First-principles data

amorphous InGaZnO4 (cooled at 3 K/ps), O atom (bonded to 1 In, 2 Ga and 1 Zn; 3.68 Å from the defect) at interstitial H (charge +1; as a hydroxyl; nearest metals In at 2.6 Å, Zn at 2.6 Å, In at 2.6 Å, Ga at 2.7 Å and Zn at 2.9 Å) / LAK on r²SCAN geometries (remark: such values missed their lab check; a learned potential made the glass; includes a lasting rearrangement of the glass; the sign means little, as η is near 1) / C_Q (e²qQ/h) of ¹⁷O: -2.65 MHz